Calculations on wulfenite (lead molybdate) in I41/a, no. 88 with DFT-PBEsol yield a mean electron mass of 0.96 electron masses.

Calculations on ZnSiN2 (zinc silicon nitride) in P3m1, no. 156 ((0001) plane strained biaxially by +2%, remaining dimensions unchanged) with mBJ yield a mean electron mass of 0.28 electron masses.

With PBE+D3(BJ), we obtain for 3C-SiC in F-43m (-2.4% uniaxial strain along [110], other dimensions held) a mean electron mass of 0.29 electron masses. Measurements on unstrained SiC (zincblende, F-43m) find an electron mass of 0.31 m_e.

With DFT-PBE, we obtain for T2-MgAl2C2 (uniaxial strain ∥ [11-20]: -1%) (remark: doubtful) a mean electron mass of 0.36 electron masses.

With DFT-r2SCAN, we obtain for antifluorite rubidium sulfide in Fm-3m, no. 225 (uniaxial strain ∥ [001]: +1.5%) a mean electron mass of 0.36 electron masses.

Calculations on wurtzite germanium carbide (at 1.5 gigapascals) with TPSS yield a mean electron mass of 0.33 electron masses.

Calculations on elpasolite cesium silver bismuth chloride (at 2 gigapascals) with DFT-PBEsol yield a mean electron mass of 0.37 electron masses.

With PBE+D3(BJ), we obtain for ordered AlAs0.5Sb0.5 in P-4m2, no. 115 (under biaxial strain of +0.75% in the (001) plane) a mean electron mass of 0.13 electron masses.

Calculations on ordered GeS0.5Te0.5 in R3m, no. 160 ((0001) plane strained biaxially by +1%, remaining dimensions unchanged) with rev-vdW-DF2 yield a mean electron mass of 0.33 electron masses.

With DFT (LDA), we obtain for M'-yttrium tantalate in P2/c, no. 13 a mean electron mass of 1.60 electron masses.

With DFT (LDA), we obtain for ferroelectric sodium nitrite (under biaxial strain of -1% in the (010) plane) a mean electron mass of 2.46 electron masses.

Calculations on MgZnO2 in P4/mmm (+1.5% shear strain between [001] and [100]) with AM05+U yield a mean electron mass of 0.26 electron masses.

With DFT-PBEsol, we obtain for ScGaAl2N4 in R3m, no. 160 a mean electron mass of 0.53 electron masses.

Calculations on BN (boron nitride) in F-43m, no. 216 (under biaxial strain of -3% in the (110) plane) with DFT-PBE yield a mean electron mass of 0.38 electron masses.

Calculations on cuprite (cuprous oxide) (under biaxial strain of -0.5% in the (001) plane) with SCAN yield a mean electron mass of 0.93 electron masses. Experimentally, unstrained Cu2O (cuprite, Pn-3m) has an electron mass of 0.99 m_e (polaron mass, uncorrected).

Calculations on cubic BAs in F-43m (at 5 GPa) with GFN1-xTB (tight binding) yield a mean electron mass of 0.34 electron masses.

Calculations on ordered Ga0.5Al0.5P in P-4m2, no. 115 ((001) plane strained biaxially by +2%, remaining dimensions unchanged) with LDA+SOC yield a mean electron mass of 0.29 electron masses.

With DFT-r2SCAN, we obtain for c-boron phosphide (uniaxial strain ∥ [001]: +2.4%) a mean electron mass of 0.30 electron masses. When unstrained BP (zincblende, F-43m) is measured, the electron mass is 0.67 m_e (300 K).

With DFT (LDA), we obtain for ZnTe (zinc telluride) in F-43m, no. 216 (under biaxial strain of -1.2% in the (001) plane) a mean electron mass of 0.08 electron masses. Experiment gives unstrained ZnTe (F-43m) an electron mass of 0.12 m_e (average weighted mass).

With DFT-PBEsol, we obtain for Li4Cl3F in Pm-3m, no. 221 a mean electron mass of 0.50 electron masses.

With PBE+D4, we obtain for rock-salt NaBr in Fm-3m (at 4 GPa) a mean electron mass of 0.30 electron masses.

Calculations on BaSr3S4 in Pm-3m with DFT (LDA) yield a mean electron mass of 0.41 electron masses.

With DFT-PBEsol, we obtain for SrMg2N2 in P-3m1, no. 164 a mean electron mass of 0.19 electron masses.

With DFT (LDA), we obtain for ordered Cd0.25Zn0.75O in Cm, no. 8 a mean electron mass of 0.08 electron masses.

Calculations on zinc-blende BeSe in F-43m (-2.25% biaxial strain in the (001) plane) with AM05 yield a mean electron mass of 0.34 electron masses.

Calculations on ordered Cs0.75Na0.25F in Pm-3m, no. 221 with DFT-PBEsol yield a mean electron mass of 0.50 electron masses.

Calculations on zinc-blende AlAs in F-43m (-1% uniaxial strain along [001]) with DFT (LDA) (remark: doubtful: the result may have an error that comes from the set-up or the analysis) yield a mean electron mass of 0.33 electron masses. When unstrained AlAs (F-43m) is measured, the electron mass is 0.71 m_e (low temperature).

With DFT-PBEsol, we obtain for Ca4SeS3 in Pm-3m a mean electron mass of 0.39 electron masses.

With DFT-PBE, we obtain for ScInGaN3 in P3m1 a mean electron mass of 0.38 electron masses.

Calculations on BeWO4 (beryllium tungstate) in F-43m, no. 216 with DFT-PBEsol yield a mean electron mass of 2.92 electron masses.

Calculations on defect chalcopyrite zinc gallium selenide with DFT-PBE yield a mean electron mass of 0.13 electron masses.

With PBE+D3(BJ), we obtain for rock-salt magnesium sulfide (under biaxial strain of +1% in the (001) plane) a mean electron mass of 0.34 electron masses.